SevenNet-0 (machine-learned potential) predicts that La2Al3LuO9 in P3m1 has a formation energy of -2.82 eV/atom.
DFT-PBEsol predicts that Ga₆NP₄As in P3m1, no. 156 has a bulk modulus of 87 GPa.
DFT-r2SCAN predicts that AgGeSeF in P4/nmm, no. 129 has a calculated smallest direct gap of 1.617 eV.
DD-PBE0 predicts that BrF5 in Cmc21 has a calculated smallest direct gap of 8.429 eV.
DFT-r2SCAN gives In₄Na₄Po₃Te in Cm, no. 8 a density of 5.418 g/cm³, a mean distance to the nearest neighbour of 3.035 Å, a lattice constant a of 8.646 Å, a lattice constant b of 10.28 Å, a lattice constant c of 9.263 Å and a β of the conventional cell of 103.6 °.
DFT-PBEsol predicts that SnIn₃Ag₁₂ in P4/mmm, no. 123 has a volume of 17.9 Å³/atom.
PET-OMat-S (machine-learned potential) predicts that Y₄Na₄Ba in I4/mmm, no. 139 has a lowest optical phonon at the zone centre (negative if imaginary) of -40.63 cm⁻¹.
SevenNet-l3i5 (machine-learned potential) predicts that CrPt4 in I4/m (remark: not the ground state) has a formation energy of -0.19 eV/atom.
SevenNet-l3i5 (machine-learned potential) gives SnLiCl₃ in Pm, no. 6 a bulk modulus of 8 GPa.
DFT-PBEsol predicts that Nb₃ScYC₄ in Cm, no. 8 (-1.2% (001) biaxial strain) has a density of states within about 0.2 eV of the Fermi level of 0.337 states/eV per atom, an energy relative to the unstrained cell of 5.566 meV/atom and a mean in-plane stress, positive in tension of -5.729 GPa.
DFT-PBEsol predicts that Ni₂FeTe₄ in C2/m, no. 12 (-1% (100) biaxial strain) has a longest distance from Ni to its first shell of neighbours of 2.757 Å and a strain normal to the (100) plane of 1.076 %.
rMS-RPBEl predicts that Al₅Sr₄Si in Amm2, no. 38 has a density of states within about 0.2 eV of the Fermi level of 0.440 states/eV per atom.
DFT (LDA) predicts that AuCo₂Lu₂YMg₃ in Amm2, no. 38 has a calculated band gap of 0.00 eV.
DFT (LDA) predicts that V₂PdTe₆ in C2/m, no. 12 (remark: doubtful: it includes the strain energy of another functional's geometry) has a formation energy of -0.29 eV/atom.
DFT-r2SCAN predicts that Sn₂CdPbSe₄ in Cccm, no. 66 (remark: doubtful: it includes the strain energy of another functional's geometry) has a formation energy of -0.50 eV/atom.
DFT-r2SCAN predicts that A15 AuV₃ (ε_[110] = +1%, uniaxial) has a calculated band gap of 0.00 eV. Experimentally, unstrained AuV3 (A15, Pm-3n) has a band gap of 0 eV (a metal, no gap).
DFT-r2SCAN gives SnCa₂O₄ in Pbam, no. 55 (+3% (010) biaxial strain) (remark: doubtful) a hole mass (harmonic mean over directions) of 2.065 m_e.
DFT-HSE06 predicts that YTiMoIr2 in I-4m2 has a bulk modulus of 184 GPa.
SCAN predicts that Ti2Pt2S3Se5 in Pm has an onset of strong absorption (10 per μm) of 1.201 eV, a reflectance at 589 nm of 43.49 %, a refractive index at 589 nm of 3.678, an extinction coefficient at 589 nm of 2.038, a refractive index at 193 nm of 1.911 and an extinction coefficient at 193 nm of 1.382.
DFT-HSE06 gives Sn₂ZnLu in P4/nmm, no. 129 a density of states within about 0.2 eV of the Fermi level of 0.348 states/eV per atom.
DFT-r2SCAN predicts that V₅Si in Cmmm, no. 65 (-2% (001) biaxial strain) has a longest distance from Si to its first shell of neighbours of 3.219 Å and a strain normal to the (001) plane of 3.009 %.
BEEF-vdW gives FeAl₂Mg₂S₆ in C2/m, no. 12 (remark: doubtful: the cell isn't fully relaxed) a formation energy of -1.06 eV/atom.
DFT (LDA) gives MnTe in F-43m (+1.5% biaxial strain in the (111) plane, other dimensions held) a density of states within about 0.2 eV of the Fermi level of 0.822 states/eV per atom, a mean Fermi velocity of 2.616 10⁵ m/s, a spin polarisation near the Fermi level of -45.94 %, a largest spin moment on one atom of 4.026 μB, a magnetocrystalline anisotropy (positive for an easy axis) of -0.030 meV/atom and a magnetocrystalline anisotropy per volume (positive for an easy axis) of -0.168 MJ/m³. When unstrained MnTe (NiAs type, P63/mmc) is measured, the ordered moment is 5 μB (for Mn).
BLYP predicts that PtNiCoTa in F-43m, no. 216 has a volume of 14.1 Å³/atom.
DFT-r2SCAN predicts that La3RhTe2 in I4/mmm has a density of 6.626 g/cm³, a mean distance to the nearest neighbour of 2.954 Å, a lattice constant a of 4.550 Å, a lattice constant c of 18.76 Å and a mean distance from the Te site to its 6 nearest neighbours of 3.304 Å.
DFT-PBEsol gives BaNiSn2 in Cmcm a formation energy of -0.54 eV/atom.
DFT-r2SCAN gives Pd₃Pt₂Fe₃ in P-4m2, no. 115 (+3% (001) biaxial strain) a magnetic moment of 1.41 μB/atom.
DFT-r2SCAN gives Ba3Ge2Si2 in Immm (at 6 GPa) a volume of 26.2 Å³/atom.
DFT-r2SCAN gives CaAuZn2Ge in I4mm a lowest optical phonon at the zone centre (negative if imaginary) of 66.61 cm⁻¹.
SevenNet-0 (machine-learned potential) predicts that Sn₃Cu₂Au in P6₃/mmc, no. 194 has a volume of 20.7 Å³/atom.
DFT-PBEsol predicts that Sn₃Cd₂O₈ in C2/m, no. 12 has a shear modulus (Hill average) of 34.87 GPa, a Young's modulus (Hill average) of 94.66 GPa, a Poisson's ratio (Hill average) of 0.357, a longitudinal speed of sound in a polycrystal of 4.875 km/s and a transverse speed of sound in a polycrystal of 2.297 km/s.
DFT-PBEsol gives In₃Cs₂I₂Br₃ in C2/m, no. 12 a volume of 41.7 Å³/atom.